Calculated properties

formula  case  method  remark  nuclear quadrupole coupling constant C_Q of ¹⁷O [MHz]
low-density amorphous InGaZnO₄ (5.53 g/cm³)  O atom (bonded to 2 In, 1 Ga and 1 Zn at 1.89 to 2.16 Å), defect-free, quenched sample 4  r²SCAN with semicore states  such values missed their lab check; a learned potential made the glass  0.78